Simulation summary

Within r2SCAN-D4//ωB97X-D3(BJ), gaseous Si(NH3) (name: amminesilicon) (remark: the singlet is spin-contaminated, so the true gap is probably about twice this) is found to have a ΔE_elec(singlet − triplet) of 0.22 eV. Within ωB97M-V//ωB97X-D3(BJ), gaseous Zr(SH)2 (name: bis(sulfanyl)zirconium) (remark: the singlet is spin-contaminated, so the true gap may differ much; a ground state's spin is unsure) is found to have a ΔE_elec(singlet − triplet) of 0.02 eV.